First-principles data

* 211 MAX phase Nb2AlC, substitutional Zn on the Al site, 1 out of 8: DFT-r2SCAN cell parameter a 3.104 Å, lattice parameter c 13.93 Å, mean distance between the dopant and its 12 nearest neighbours 2.984 Å, ΔV_atom/V_atom -0.006 %
* MnP-type platinum silicide(001) surface, 6.0 Å slab: DFT-PBE N(E) within ~0.2 eV of EF 0.530 states/eV per atom
* trigonal TaSiC2 (No. 156), neutral interstitial H, 36-site supercell: AM05 N(E) within ~0.4 eV of EF 0.292 states/eV per atom
* monoclinic B2Nb2S7O (No. 8): DFT-PBEsol crystal density 3.827 g/cm^3, nearest-neighbor distance averaged over all atoms 1.903 Å, cell parameter a 9.958 Å, b lattice parameter 7.720 Å, lattice parameter c 6.652 Å, lattice parameter β (conventional cell) 130.5 deg
* hexagonal ordered Hf0.5Zr0.5 (No. 187): DFT-PBEsol formation energy 0.00 eV/atom
* orthorhombic ordered Ge0.5Sn0.5O2 (No. 47): DFT-r2SCAN calculated Eg 1.42 eV
* niobium mononitride, (10-10) surface slab, roughly 10 Å in thickness, outermost Nb sites occupied by Zr: DFT-PBEsol nearest-neighbor distance averaged over all atoms 2.166 Å, distance between the outermost atomic planes 9.197 Å, first-neighbor distance from a substitutional site to the film's host atoms 2.164 Å
* C54-titanium disilicide(001) surface, 6.4 Å slab: DFT (LDA) N(E) within ~0.2 eV of EF 0.867 states/eV per atom
* trigonal ordered Mg0.5Zn0.5O(11-20) surface (No. 156), 9.9 Å slab: DFT-r2SCAN EA 3.24 eV
* cubic ordered SrSe0.75S0.25 (No. 221): PET-OMAD-S+D3(BJ) (machine-learned potential) formation energy -2.18 eV/atom
* rhombohedral ZrNb3C4 (No. 166), substitutional P on the C site (next to 3 Nb and 3 Zr), doped with 25% phosphorus: DFT-r2SCAN N(E) within ~0.4 eV of EF 0.393 states/eV per atom
* rock-salt YSb (Fm-3m), (001) surface, 12.2 Å film: r²SCAN+rVV10 (remark: doubtful: it includes the strain energy of another functional's geometry) surface energy γ 0.72 J/m^2
* In3Al2As5 (Imm2), (100) surface, 8.4 Å film: DFT (LDA) ionization potential (IP) 5.32 eV
* monoclinic InSb3Te6 (No. 6): PET-OMAD-S+D3(BJ) (machine-learned potential) formation energy -0.16 eV/atom
* monoclinic ordered NiSi0.75Ge0.25 (No. 6): DFT-PBE (remark: doubtful: it includes the strain energy of another functional's geometry) formation energy -0.39 eV/atom
* hexagonal TiMoS2Te2 (No. 187), substitutional Bi on the Mo site, doped with 25% bismuth: DFT-r2SCAN N(E) within ~0.4 eV of EF 0.513 states/eV per atom